[ωB97M-V//r²SCAN+rVV10] ZnF2(110) with one added ZnF2 unit, ligand transfer F* + AlCl(CH3)2 → CH3* + AlFCl(CH3), which hands CH3 to the added Zn atom (originally bonded to 5 F), 1.65 nm² cell (remark: not checked against measurements): relative energy of the most stable bound configuration found, referenced to the separated reactants = -3.32 eV
[r2SCAN] one oxygen atom introduced into the amorphous Ta50Si20N30 structure, no ZPVE, mean of per-cell values (remark: not checked against measurements; a most stable site has a host atom moved to another place, and a lower one may have been missed; the glass itself settled at a site, which makes this unsure; a site's energy may be too low, if the glass itself settled; for H in metallic glasses such barriers are mostly above the measured ones; a learned potential made the glass): energy barrier to diffusion E_diff = 2.52 eV
[HSE06-D3(BJ)//r²SCAN+rVV10] α-cristobalite SiO2(101) with 4.9 single silanols per nm², reaction Al-O-H* + AlMe3 → Al-O-AlMe2* + CH4 (next cycle's ligand exchange; following O-H* + AlMe3 → O-AlMe2* + CH4 and then O-AlMe2* + H2O → O-AlMe(OH)* + CH4 and then O-AlMe(OH)* + H2O → O-Al(OH)2* + CH4; the grafted Al is bonded to one O and one OH of the surface), 1.63 nm² cell (remark: the reference surface relaxed to a lower form; the starting fragment isn't quite the equation's): position of the reacted slab's lowest empty electronic state relative to E_vac after release of any product gas = -1.15 eV
[r²SCAN+rVV10] ZrS2 (space group P-3m1), cleavage fracture on (10-10) planes, trigonal 1T form (remark: this method missed its lab check; leaves out plastic flow and lattice trapping): lowest mode-I Griffith critical stress intensity K_G among all crack-front directions = 0.298 MPa m^0.5, Griffith fracture toughness K_Ic (max. over crack front orientations) = 0.424 MPa m^0.5
[rev-vdW-DF2//r²SCAN+rVV10] fluorinated rutile SnO2(110), with 9.3 F per nm², reaction Sn(NH3)* + 4 F* → Sn vacancy + SnF4(NH3)(g) at a top Sn atom (originally bonded to 5 O and 1 F), 1.29 nm² cell (remark: not checked against measurements; a state may be metastable; sensitive to the slab's thickness): desorption energy (E_des) of the etch product = 4.40 eV
[HSE06-D3(BJ)//r²SCAN+rVV10] beta-Si3N4 (0001) surface, 6.0 NH2/nm² + 6.0 NH/nm², reaction N-WCl4* + N2H4 → N-WCl3(NHNH2)* + HCl (co-reactant's ligand exchange; following N-H* + WCl5 → N-WCl4* + HCl; the grafted W is bonded to one N of the surface; one surface proton has also moved), 1.50 nm² slab cell (remark: not checked against measurements): pre-reaction adsorption energy, negative when bound = -1.01 eV, ΔE_rxn from the separated reactants to the separated products = 0.65 eV, reaction energy at the most stable site found, from separated reactants to separated products = 0.43 eV, energy of the adsorbed products relative to the separated reactants, before desorption = 0.21 eV, desorption energy E_des (gaseous product) = 0.45 eV
[LAK on r²SCAN geometries] amorphous Ga-Zn oxide (Ga:Zn = 1:1), Zn atom (bonded to 4 O; 3.66 Å from the defect) at an O vacancy holding two H (charge +2; as one H on metal and a hydroxyl; the missing O was bonded to 1 Ga and 2 Zn; nearest metals Ga at 1.7 Å, Zn at 2.1 Å, Zn at 2.1 Å, Zn at 2.9 Å and Zn at 3.8 Å) (remark: such values missed their lab check; a learned potential made the glass): nuclear quadrupole coupling constant C_Q of ⁶⁷Zn = 23.5 MHz
[r²SCAN with HSE06 band edges] Al7BN8 (space group Cm), Re on B's site, an ordered alloy: zero-phonon energy for electron capture at a centre of charge +2 = 2.88 eV, relaxation energy E_rel (electron capture, initial charge +2) = 0.78 eV, average vibrational quantum for electron capture by a centre of charge +2 = 90 meV, lower limit of the Huang-Rhys parameter for electron capture at q = +2 = 8.6, configuration-coordinate crossing-point barrier for electron capture by the +2 charge state = 1.42 eV, emission FWHM at 300 K for electron capture in charge state +2 = 0.64 eV
[HSE06 ΔSCF on r²SCAN+rVV10 geometries] OH- and H-passivated Ge(100)-2×1 (one of each per dimer, OH lining one side of the row and H the other), Si atom (in Cl3Si; bonded to 3 Cl, and to O of the surface) of reacted SiHCl3 (split into Cl3HOSi (with OH from the slab, with no bond to the surface) and H (on Ge)), 0.78 nm⁻² coverage (remark: not checked against measurements; other products may be lower): Si 2p3/2 binding energy shift vs. gaseous SiHCl3 (reference Si bonded to H and 3 Cl) = -1.20 eV
[RPBE] a single Zn adatom on Ir(100) (remark: the same calculation in r2SCAN+rVV10 missed its lab check on metal adatoms): adatom adsorption energy E_ads (gas-phase atom as zero, negative if bound) = -2.002 eV
[r2SCAN] amorphous multicomponent oxide with In, Ga and Zn cations in a mole ratio of 1:4:1, O atom (neighbours Ga at 1.83 Å (which has 4 O), Ga at 1.90 Å (4 O), Zn at 2.00 Å (4 O); 2.4 Å from the defect) at an O vacancy (charge +2; the missing O was bonded to 2 Ga and 1 Zn; nearest metals Ga at 2.3 Å, Zn at 2.4 Å, Ga at 2.6 Å, Ga at 3.5 Å and Ga at 3.6 Å) (remark: not checked against measurements; a learned potential made the glass; without the cell's charged background, about 0.2 eV higher per unit of positive charge; with the core hole its sign may differ): O 1s binding energy shift in the initial-state approximation, relative to the O mean in the pristine film = 0.60 eV, defect-induced initial-state shift in the O 1s binding energy of the same atom = 1.21 eV
[r2SCAN] polar Pca2₁ phase of ZrO2 with 6.25 cat.% Mg and compensating vacancies on 3.12% of O sites, ε = 0% (biaxial), (111) film, Zr30Mg2O62 SQS supercell, uniform P reversal, spacer and polar layers trading places (remark: the same calculation in r2SCAN+rVV10 missed its lab check; real films switch at far lower fields): forward intrinsic coercive field (maximum-slope estimate from the switching path) = 5.0 MV/cm, intrinsic coercive field from the maximum slope of the switching path, backward = 2.2 MV/cm
[rev-vdW-DF2] bare Al(111) surface, ordered monolayer of the amine C18H39N (R-NH2 → RNH2*, R = octadecyl), 1-molecule cell, 3.63 molecules/nm² (remark: this kind of calculation missed its lab check; such tilts were far too large): tail tilt angle θ from the surface normal = 49 deg
[rev-vdW-DF2] reaction Rh(acac)(cod)* → Rh(cyclo[CCH2CH2CHCHCH2CH2CH])(acac)* + H* on Rh(100), acac: acetylacetonate, cod: 1,5-cyclooctadiene: d(C–H) at the transition state for the bond being cleaved = 1.44 Å, absolute value of the transition-state imaginary frequency, frozen slab = 715 cm-1, net QTAIM charge on the adsorbate in the transition state = -0.41 e, E_ZPE(TS) − E_ZPE(IS) = -0.13 eV
[optB88-vdW//rev-vdW-DF2] the reaction Ru(Me-amd)2(CO)2* → Ru(Me-amd)2(CO)* + CO* on Ru(0001) precovered with 4.4 C2H5 per nm², 1.59 nm² cell, Me-amd: N,N'-dimethylacetamidinate (remark: the same calculation in rev-vdW-DF2 missed its lab check on clean surfaces' barriers; the barrier may be too high, as the path starts above the reactants' lowest state; the layer rearranges into a higher form than its reference, and a lower one may exist; the search may have missed a lower arrangement of the layer): transition-state energy referenced to the vapor-phase reactant = -1.68 eV
[HSE06 on r²SCAN geometries] amorphous indium gallium oxide with an atomic In:Ga ratio of 2:1, In atom (bonded to 5 O; to 6 O without the defect; 3.95 Å from the defect) at an O vacancy holding one H (charge +1; as H on metal; the missing O was bonded to 4 In; nearest metals In at 2.2 Å, In at 2.2 Å, In at 2.5 Å, In at 2.6 Å and Ga at 3.6 Å) (remark: such values missed their lab check, which had only other elements; a learned potential made the glass): C_Q(¹¹⁵In) = -183 MHz
[LAK on r²SCAN geometries] amorphous indium zinc oxide with an atomic In:Zn ratio of 1:1, O atom (bonded to 2 In and 2 Zn at 2.05 to 2.12 Å), sample 5, generated by quenching, no defect introduced (remark: such values missed their lab check; a learned potential made the glass): nuclear quadrupole coupling constant C_Q of ¹⁷O = -2.75 MHz
[r²SCAN-D4//ωB97X-D3(BJ)] gas-phase dissociation P(NH2)(NHtBu)2 → P(NHtBu)2 + NH2 (remark: not checked against measurements): bond dissociation energy at 0 K = 3.15 eV
[r²SCAN+rVV10 on rev-vdW-DF2 geometries] bare tetragonal SrTiO3(001), TiO2-ended, ordered monolayer of the carboxylic acid C7H6O2 (R-COOH → RCOO* + H*, R = phenyl, H* on a surface anion) (remark: not checked against measurements; a small difference, which magnifies errors): reaction energy per additional molecule as coverage goes from 2.20 to 3.30 nm⁻² (negative if favourable) = -2.8 eV, reaction energy per additional molecule as coverage goes from 3.30 to 4.95 nm⁻² (negative if favourable) = -1.5 eV
[LAK on r²SCAN geometries] amorphous multicomponent oxide with In, Ga and Zn cations in a mole ratio of 2:3:1, Ga atom (bonded to 4 O; to 5 O without the defect; 3.05 Å from the defect) at an O vacancy holding one H (charge -1; as H on metal; the missing O was bonded to 1 In and 2 Ga; nearest metals Ga at 1.7 Å, In at 1.8 Å, Ga at 2.1 Å, Ga at 3.0 Å and Ga at 3.5 Å) (remark: such values missed their lab check; a learned potential made the glass; the structure isn't a minimum in HSE06; metals trap two of the electrons, and in HSE06 such forms are almost never as stable as charge +1; includes a lasting rearrangement of the glass): gallium-71 quadrupolar coupling C_Q = 12.4 MHz
[r2SCAN] In on Si's site with added H near the interface of pseudomorphic Si0.75Ge0.25 on Si(001), located in Si0.75Ge0.25, interface 1 at a distance of 3.4 Å (remark: one site in one model; not checked against measurements): binding energy of H referenced to interstitial H (8.3 Å into Si0.75Ge0.25), Fermi energy at the VBM of Si0.75Ge0.25, positive = bound = 0.98 eV, binding energy of H (positive for bound) referenced to the H interstitial 8.3 Å deep in Si0.75Ge0.25, E_F at midgap of Si0.75Ge0.25 = 0.91 eV, H binding energy, interstitial reference 8.3 Å into the Si0.75Ge0.25 (positive = bound), n-type limit with E_F at the Si0.75Ge0.25 CBM = 0.34 eV
[r²SCAN ΔSCF on r²SCAN+rVV10 geometries] clean Pt(111) surface, Cl atom (in Cl3MoO; bonded to Mo) of the adsorbed product of the step MoOCl4 → MoOCl3* + Cl*, 0.94 nm⁻² coverage (remark: not checked against measurements; the program warned about the relaxation's electronic state; the product may have lower forms; a charge-transfer final state, so the main line may lie higher): Cl 2p3/2 BE shift (after adding the work function of the surface without adsorbates, reference: Cl attached to Mo in MoOCl4 vapor) = -2.34 eV, electronic relaxation part of the work-function-corrected chlorine 2p3/2 XPS shift vs. Cl attached to Mo in MoOCl4 vapour (Φ of the adsorbate-free surface added) = -1.81 eV
[transition-state theory with Eckart tunneling on ωB97M-V//ωB97X-D3(BJ)] ligand-exchange reaction Mo(CH2CHCH2)4(g) + SiH3N(CH3)2(g) → Mo(CH2CHCH2)3(N(CH3)2)(g) + SiH3CH2CHCH2(g) (remark: not checked against measurements; part of the path wasn't followed, so the barrier may be higher): log10 of the ratio of reaction rate to collision rate at 100 °C in the high-pressure limit = -34.7, log10 of the ratio of reaction rate to collision rate at 200 °C in the high-pressure limit = -28.8, log10 of the ratio of reaction rate to collision rate at 300 °C in the high-pressure limit = -24.9, log10 of the ratio of reaction rate to collision rate at 400 °C in the high-pressure limit = -22.2
[PBEsol on HSE06 geometries] α-Al2O3 (space group R-3c), complex of a missing Al atom and a Hf atom occupying an Al lattice site, charge -3, spin 1/2, about C1 symmetry, nucleus: O with 3 Al at 1.81 to 1.93 Å and 1 Hf at 2.15 Å, 2.15 Å from the atom with the most spin: ¹⁷O Fermi contact term = 4.51 MHz, electron–nuclear dipolar coupling constant T for ¹⁷O (A∥ = A_iso + 2T) = -3.76 MHz, electric quadrupole interaction constant eQV_zz/h of O-17 = 1.88 MHz, atomic spin population (Voronoi partitioning) = 0.055 electrons
[HSE06 at r²SCAN's lattice] alpha-GaN, complex of Be at an interstitial site and a Be atom occupying a Ga lattice site, charge +1, Cs symmetry, local vibrational mode: the 2nd highest of 10: ω_harm = 817 cm-1
[PBEsol on HSE06 geometries] BN (space group F-43m), complex of H at an interstitial site and a missing N atom, charge +1, spin 1/2, about C3v symmetry, nucleus: B with 1 H at 1.22 Å and 3 N at 1.54 Å, 1.22 Å from the atom with the most spin: ¹¹B isotropic HFCC = 123 MHz, axial part b of the boron-11 hyperfine tensor (where A∥ = a + 2b) = 18.1 MHz, nuclear quadrupole coupling constant of ¹¹B = -0.62 MHz, atomic spin population (Voronoi partitioning) = 0.125 electrons
[rev-vdW-DF2] H2 adsorbed on Al-terminated γ-TiAl(110) precovered with 10.2 CH3 per nm², simulation cell of 1.37 nm² in the surface plane (remark: the surface itself rearranges; the layer rearranges into a lower form than its reference; the layer has a lower arrangement that the search missed; may include a further rebuilding of the surface): d(H–H) in the adsorbate = 0.75 Å
[LAK on r²SCAN geometries] amorphous Ga-Zn oxide (Ga:Zn = 1:5), O atom (bonded to 2 Ga and 1 Zn; 3.59 Å from the defect) at interstitial H (charge +1; as a hydroxyl; nearest metals Ga at 2.4 Å, Zn at 2.4 Å, Zn at 2.5 Å, Ga at 2.6 Å and Zn at 2.7 Å) (remark: such values missed their lab check; a learned potential made the glass): nuclear quadrupole coupling constant C_Q of ¹⁷O = 4.75 MHz
[CCSD(T)//ωB97X-D3(BJ)] gas-phase ion-pair formation e⁻ + ScCl2(NHtBu) → ScCl(NHtBu)⁺ + Cl⁻ + e⁻ (remark: not checked against measurements): thermochemical threshold at 0 K = 7.63 eV
[r2SCAN] amorphous In2O3, nearest metal to an H on metal at an O vacancy holding two H (charge 0) (remark: such values missed their lab check, which had only other elements; a learned potential made the glass; some sites aren't minima in HSE06; some sites include a lasting rearrangement of the glass): site-averaged magnitude of C_Q for ¹¹⁵In (14 sites with In in that position) = 259 MHz, min. absolute ¹¹⁵In QCC (C_Q, 14 In sites) = 141 MHz, ¹¹⁵In nuclear quadrupole coupling constant C_Q (absolute value, maximum over 14 indium sites) = 465 MHz, 1σ spread in the magnitude of C_Q(¹¹⁵In) across 14 In sites = 84 MHz, average absolute quadrupolar coupling constant C_Q of In-115, 4 sites bonded to 4 O and 1 H = 279 MHz, average absolute quadrupolar coupling constant C_Q of In-115, 6 sites bonded to 5 O and 1 H = 266 MHz
[r2SCAN] amorphous InGaZnO4 with a low mass density of 5.24 g cm⁻³, Zn atom (bonded to 5 O; 3.44 Å from the defect) at an O vacancy (charge +2; the missing O was bonded to 1 In and 2 Ga; nearest metals Ga at 2.0 Å, In at 2.6 Å, Zn at 2.8 Å, Ga at 2.8 Å and Ga at 3.2 Å) (remark: not checked against measurements; a learned potential made the glass; includes a lasting rearrangement of the glass; without the cell's charged background, about 0.2 eV higher per unit of positive charge; with the core hole its sign may differ): Zn 1s binding energy shift in the initial-state approximation, relative to the Zn mean in the pristine film = -0.43 eV, defect-induced initial-state shift in the Zn 1s binding energy of the same atom = 0.00 eV
[transition-state theory with Eckart tunneling on PW6B95-D3(BJ)//ωB97X-D3(BJ)] homogeneous gas-phase protolytic reaction between W(CH3O)2Br3 and CH3OH producing W(CH3O)3Br2 and HBr (remark: the same calculation in ωB97M-V missed its lab check on rates; overstated, as the saddle lies below the reactants; strong spin-orbit coupling is left out): log10 k_HPL at 100 °C (k in cm³/molecule/s) = -15.0, log10 k_HPL at 200 °C (k in cm³/molecule/s) = -14.9, log10 k_HPL at 300 °C (k in cm³/molecule/s) = -14.8, log10 k_HPL at 400 °C (k in cm³/molecule/s) = -14.8